Crystal & Space group & Theory & Average volume per atom [A^3/atom] \\
\hline
BaAu2ZnIn & F222 & PET-MAD-S 1.6 (machine-learned potential) & 25 \\
MgZn$_{4}$S$_{3}$Se$_{2}$ & R3m & r²SCAN & 21 \\